formula, symmetry, case, functional, remark, QTAIM charge of the Br atom with the defect in the -2 charge state [e]
rhombohedral YOF, R3̄m, Br incorporated on the F sublattice (BrF), DFT (r2SCAN), this charge state isn't settled, -0.69